{"compound": "KMnF3", "space_group": "I4/mcm", "method": "PBEsol+U", "remark": "not the ground state", "net moment [μB per atom]": 1.00}
{"compound": "TiAlBr5Cl", "space_group": "P1", "method": "HSE06", "net moment [μB per atom]": 0.12}
{"compound": "ZrNbMn2", "space_group": "Fm-3m", "method": "LDA", "net moment [μB per atom]": 0.06}
{"compound": "MnFeAs", "space_group": "P-62m, #189", "method": "PBEsol", "net moment [μB per atom]": 1.40}
{"compound": "(101) Mn2AgAl3 surface", "space_group": "P4/mmm, #123", "system": "10.7-Å-thick slab", "method": "LDA", "net moment [μB per atom]": 0.97}
{"compound": "(110) Cs2MnCl6 surface", "space_group": "Fm-3m, #225", "system": "3.6-Å-thick slab", "method": "HSE06", "net moment [μB per atom]": 0.33}
{"compound": "VAlF5", "space_group": "Immm", "system": "(001) surface, 7.6 Å film", "method": "PBEsol", "net moment [μB per atom]": 0.43}
{"compound": "VTeSe4", "space_group": "C2/m, #12", "system": "isolated sheet, layer count 1", "method": "HSE06+D3(BJ)", "net moment [μB per atom]": 0.17}
{"compound": "(11-20) TiCo2Al2 surface", "space_group": "R3m, #160", "system": "6.9-Å-thick slab", "method": "r2SCAN", "remark": "doubtful: the cells may differ in a second way, such as a distortion that only some of them made, so their differences needn't come from the stated change", "net moment [μB per atom]": 0.33}
{"compound": "La2Fe2O3S2", "space_group": "I4/mmm", "system": "(100) surface, 3.9 Å film", "method": "r2SCAN", "net moment [μB per atom]": 0.89}
{"compound": "Fe4Pt4Ni", "space_group": "I4/mmm", "system": "(100) surface, 16.1 Å film", "method": "HSE06", "net moment [μB per atom]": 1.72}
{"compound": "AgAuCu2F12", "space_group": "C2, #5", "method": "PBEsol", "net moment [μB per atom]": 0.00}
{"compound": "Rh2Ni3", "system": "(0001) surface slab, parent-cubic {111} orientation, with a thickness of about 10 Å", "method": "HISS", "net moment [μB per atom]": 0.89}
{"compound": "gamma-MnO2", "space_group": "C2/m", "system": "(001) surface, 15.0 Å film", "method": "PBEsol", "remark": "not the ground state", "net moment [μB per atom]": 1.00}
{"compound": "FeAs", "system": "(001) surface slab, thickness ~9 Å, P replacing the outermost As atoms", "method": "HISS", "net moment [μB per atom]": 1.13}
{"compound": "VPt7", "space_group": "I4/mmm", "method": "HSE06", "net moment [μB per atom]": 0.43}
{"compound": "PrCoGe", "space_group": "P4/nmm, #129", "method": "r2SCAN", "net moment [μB per atom]": 0.80}
{"compound": "Mg3VRh4", "space_group": "P4/mmm, #123", "method": "PBEsol+SOC", "net moment [μB per atom]": 0.04}
{"compound": "(001) ScMnGe surface", "space_group": "I4/mmm, #139", "system": "6.7-Å-thick slab", "method": "PBEsol", "net moment [μB per atom]": 0.52}
{"compound": "MnSnSe4", "space_group": "C2/m, #12", "system": "isolated sheet, thickness of 2 layers", "method": "r2SCAN", "net moment [μB per atom]": 0.50}
{"compound": "KFeAs", "space_group": "P4/nmm", "system": "(100) surface, 5.8 Å film", "method": "PBEsol", "net moment [μB per atom]": 0.75}
{"compound": "DyAgCu3Au", "space_group": "Cm", "method": "PBEsol", "net moment [μB per atom]": 0.80}
{"compound": "NdScGe", "space_group": "I4/mmm, #139", "method": "WC", "net moment [μB per atom]": 1.34}
{"compound": "FeCo2B", "system": "(010) surface slab, ca. 10 Å thick", "method": "PBEsol", "net moment [μB per atom]": 1.17}